crystal & symmetry & theory & remark & result \\
\hline
monoclinic MnPbKBr$_{5}$ & C2/c, monoclinic & r²SCAN+U+rVV10 & - & conduction-band effective mass at 5° from the normal to the (001) plane 2.0 m_e; m$_{e}$* at 5° from a 3.4 m_e; electron effective mass m$_{e}$* along the b direction 3.8 m_e \\
SrPd6Al12 & R-3m & DFT-r2SCAN & - & 4d orbital population per Pd atom (occupied states) 9.3; occupied Pd 4d band center relative to the Fermi level -4.49 eV; 3p orbital population per Al atom (occupied states) 2.2; occupied Al 3p band center relative to the Fermi level -3.74 eV \\
Ni9GaAl2 & P4/mmm & DFT-r2SCAN & - & 400–700 nm absorption cross section per volume of a sphere in water in the small-particle limit 17 μm²/μm³; 700–1350 nm absorption cross section per volume of a sphere in water in the small-particle limit 3.1 μm²/μm³ \\
monoclinic RhCoRbSe$_{3}$ & P2$_{1}$/m, monoclinic & DFT-r2SCAN & - & main component V$_{zz}$ of the EFG tensor at Rb -4.19 ×10²¹ V/m²; rubidium electric field gradient (EFG) asymmetry parameter 0.73; modulus of the rubidium nuclear quadrupole coupling e²Qq/h 13.5 MHz; highest ν$_{NQR}$(Rb) 7.35 MHz; main component V$_{zz}$ of the EFG tensor at Co -4.14 ×10²¹ V/m²; cobalt electric field gradient (EFG) asymmetry parameter 0.71 \\
tetragonal Bi$_{2}$SnAu & P4/nmm, tetragonal & r²SCAN+rVV10 & - & formation energy 0.0 eV atom⁻¹ \\
orthorhombic dicopper tin trisulfide (Cu$_{2}$SnS$_{3}$) & Cmc2$_{1}$, orthorhombic & DFT-r2SCAN & - & real part ε$_{1}$ of the complex permittivity for 633 nm light 9.5; imaginary part of the dielectric function at 633 nm 7.3 \\
monoclinic U$_{2}$AgNa$_{3}$S$_{6}$ & C2/m, monoclinic & DFT-r2SCAN & - & magnetisation μ$_{0M}$ 0.17 T; DOS spin polarization at E$_{F}$ 100 % \\
tetragonal Al$_{2}$FeB$_{2}$ & P4/mbm, tetragonal & DFT-r2SCAN & - & cell volume per atom 10 Å3/atom \\
PrV2O6(IO3) & Pbcm & DFT-r2SCAN & 4f levels left out & computed energy band gap 2.8 eV \\
Al$_{3}$Li$_{4}$Ge$_{3}$O$_{12}$Cl sodalite & - & DFT-r2SCAN & - & average net Bader charge per Li atom 0.91 e; average net Bader charge per Al atom 2.57 e; average net Bader charge per Ge atom 2.49 e; average net Bader charge per O atom -1.49 e; average net Bader charge per Cl atom -0.90 e \\
orthorhombic La$_{3}$Te$_{4}$Br & Pnma, orthorhombic & r²SCAN+rVV10 & - & m$_{e}$* (DOS) 0.51 m_e; effective density of states in the conduction band at 300 K 9.1e+18 cm^-3; energy separation to the next conduction band 0.25 eV; effective hole mass 0.70 m_e; density of states effective mass of holes 0.88 m_e; effective DOS N$_{v}$ (T = 300 K) 2.1e+19 cm^-3 \\
Mg2Al & P-62m & DFT-r2SCAN & - & free-carrier plasma frequency 6.77 eV; square root of the mean-square Fermi velocity 9.78 ×10⁵ m/s; product of resistivity and mean free path 11.3 ×10⁻¹⁶ Ω m²; minimum plasma frequency 6.36 eV; maximum plasma frequency 7.52 eV; ρλ product along the best axis 9.25 ×10⁻¹⁶ Ω m² \\